DFT results

TM gives Co3NbSi2 (space group #123) (remark: doubtful: it includes the strain energy of another functional's geometry) a formation energy from the elements of -0.56 eV atom⁻¹.

MACE-MPA-0 (machine-learned potential) predicts that GaRh4Mg3 (space group #123) has a formation energy from the elements of -0.58 eV atom⁻¹.

r²SCAN gives WBi2 (space group I4/mcm) a formation energy from the elements of 0.71 eV atom⁻¹.

HSE06 gives CoCu4Al2 (space group I4mm) (remark: doubtful: it includes the strain energy of another functional's geometry) a formation energy from the elements of 0.02 eV atom⁻¹.